[HSE06] cubic Y2O3 (Ia-3), Si on Y's site, charge 0, spin 1/2, on the Y site with 6 O at a mean 2.28 Å, about C1 symmetry, nucleus: Si with 4 O at 1.66 to 1.69 Å, part of the defect, 3.77 Å from the atom with the most spin (remark: this charge is never the stable one; the isotropic part lacks core polarization): isotropic hyperfine constant a(²⁹Si) = -23.8 MHz, ²⁹Si anisotropic hyperfine parameter b (with A∥ = a + 2b) = -0.77 MHz
[r2SCAN+rVV10//rev-vdW-DF2] NH2 adsorbed on Ir(111) precovered with 9.7 O per nm², 1.03 nm² cell (remark: the same calculation in rev-vdW-DF2 missed its lab check on clean surfaces; the layer rearranges into a higher form than its reference, and a lower one may exist; the search may have missed a lower arrangement of the layer): formation energy with NH3(g) and H2(g) as reference states = 0.21 eV, shift in adsorption energy vs. the clean surface (positive if weaker) = 0.82 eV
[optB86b-vdW on r2SCAN geometries] NbSi2 (niobium disilicide) (P6222), Cr in solid solution, chemical-potential range limited by precipitation of the pure elements or by vacancies forming spontaneously, without other compounds as competing phases (remark: the same calculation in r2SCAN missed its lab check; this route is in doubt): equilibrium activation energy Q for diffusion via Nb vacancies in the Nb-rich limit, measured from its lowest-energy site = 8.21 eV, Q (V_Nb mechanism, equilibrium, Si-rich, from the most stable site) = 6.54 eV
[HSE06 on r2SCAN geometries] amorphous gallium-zinc oxide (5:1 Ga:Zn), O atom (bonded to 3 Ga at 1.82 to 1.93 Å) (the higher in coupling of 2 such), defect-free, melt-quenched sample 3 (remark: such values missed their lab check; a learned potential made the glass): ¹⁷O quadrupole coupling C_Q (eQV_zz/h) = 5.92 MHz
[r²SCAN] ZrC (zirconium(IV) carbide) (Fm-3m), B bound to the Zr vacancy, B adjacent to 4 C, with C of the host shifted off the regular lattice sites: ħω_min of the three B normal modes (frozen host) = 40 meV, intermediate ħω of the three localized B modes in a rigid host lattice = 51 meV, ħω_max of the three B modes (fixed host) = 88 meV
[rev-vdW-DF2] bare amorphous InGaZnO4, band of the umbrella of CH3 bonded to Al (the lower in wavenumber of 2 such; one mode per cell) at the reacting site before the step AlMe2* → AlMe* + Me* (earlier: AlMe3 monomer dissociates at its bond to Me), in-plane cell area of 1.2 nm² (remark: not checked against measurements; one small patch, and a learned potential made the glass): integrated IR absorption intensity per cell, polarised along the surface normal = 0.3 km/mol
[ωB97M-V/SMD//B3LYP-D4] second intermediate in the aqueous cleavage of the Sn-O bond of Sn(CH3)(OH)2-OSn(OH)2CH3 (a cluster model of a tin-oxo resist) by oxalic acid, 3 further explicit waters, etchant at 1 mol/L, a path on which the metal first binds the new group; at this point: with the bond whole and a new group other than water on the metal: WBI(Sn–O_leaving) = 0.39, intrinsic atomic orbital (IAO) charge of the departing oxygen = -0.83 e
[r²SCAN] Mo on the Co site at the CSL interface between Si-terminated CoSi2(111) and Ru(0001), most open Co site, substitutional, solute density 1 per 0.86 nm², matching ratio 7:13 surface cells, θ = 5.2°, Ru strain of 2% and 2% (remark: not checked against measurements; an idealized interface, with no sites tried inside the Ru): segregation energy from its most stable form, off the lattice sites beside an empty Co site, in bulk CoSi2 (negative if bound) = -1.68 eV
[r²SCAN] additional N atom in a-Ru72B28, not ZPE-corrected, mean across cells (remark: not checked against measurements; an unconverged hop may be higher; for H in metallic glasses such barriers are mostly above the measured ones; a learned potential made the glass): activation energy for permeation per atom relative to N2 gas = 1.95 eV
[ωB97M-V//ωB97X-D3(BJ)] gaseous Co(OAc)3, name: tris(acetato)cobalt: spin multiplicity of the ground state = 1
[RPBE-D3//r2SCAN+rVV10] Pt(MeCp)Me3 adsorbed on GaN(0001), with OH on three in four of the top Ga atoms and H2O on the rest, coverage 0.95 × 10¹⁴ cm⁻², molecular state (remark: not checked against measurements; the slab has an unscreened polarization field; the surface is metastable, as it has a lower form): adsorption energy, negative when adsorption is favourable = -0.60 eV
[G0W0 from r2SCAN + r2SCAN relaxation energies] HfSiO4 (I41/amd), Nb on Si's site (remark: less sure for a partly filled d or f shell; an unsure finite-size correction; the carriers may be the host's own; a charge may not be stable; the host's gap may be too narrow; not converged with the cell's size; not checked against measurements): ε(-5/-4) − Ev = 7.44 eV
[RPBE//rev-vdW-DF2] W(CH3)Br4(ads) → WBr4(ads) + CH3(ads) on W(110) (remark: this method puts whole depositions too far uphill): ΔEr (each adsorbed species calculated separately) = -0.71 eV
[transition-state theory on r2SCAN+rVV10] α-cristobalite SiO2(101) surface with 4.9 single silanol groups/nm², reaction O-BBr2* + H2O → O-BBr(OH)* + HBr (co-reactant's ligand exchange; following O-H* + BBr3 → O-BBr2* + HBr; the grafted B is bonded to one O of the surface), in-plane supercell area of 1.63 nm² (remark: this method missed its lab check on barriers; the products lie above the transition state): log10(k/s⁻¹) from the adsorbed state at 100 °C = 8.2, log10(k/s⁻¹) from the adsorbed state at 200 °C = 9.1, log10(k/s⁻¹) from the adsorbed state at 300 °C = 9.7, log10(k/s⁻¹) from the adsorbed state at 400 °C = 10.2
[HISS] monoclinic hafnium dioxide, complex formed by a barium-for-hafnium substitution and interstitial hydrogen (Ba_Hf–H_i), μ_tot(q = +1) = 0 μB, μ_tot(q = 0) = 1 μB (remark: a lower electronic state was found; one charge is never the lowest (negative U); the carrier changes its orbital on the way; from an extrapolated curve; such barriers missed their lab check, and real ones can be far lower): height of the crossing point above the initial-state minimum in the configuration coordinate diagram, electron capture at q = +1 = 0.00 eV
[DD-r2SCAN] alpha-Al2O3 (R-3c), interstitial Pt, net spin 1 μB at charge +3 and 0 μB at charge +2 (remark: the same atoms are lower as another defect; a lower electronic state was found; such values missed their lab check): Eem for electron capture at q = +3 (vertical, if radiative) = 4.58 eV, E_abs for electron photoemission to the conduction band from q = +2 (vertical) = 7.99 eV, vertical luminescence energy for valence-band hole capture, initial defect charge +2 = 2.16 eV, vertical absorption energy for exciting a valence band electron to the defect at charge +3 = 5.57 eV